Computed values

With RPBE//rev-vdW-DF2, we obtain for the step in which adsorbed N₂H₄ and adsorbed F react to give adsorbed NH₂NH and adsorbed HF on Mo(110) (remark: not checked against measurements) a reaction energy (each species adsorbed separately) of 0.34 eV.
Calculations on the reaction cyclo[CCCH2CH2CCHCH2CH2]* + O* → cyclo[CCCH2CH2CCCH2CH2]* + OH* on Ir(211) with r²SCAN+rVV10//rev-vdW-DF2 (remark: not checked against measurements) yield a reaction energy (each species adsorbed separately) of 0.26 eV.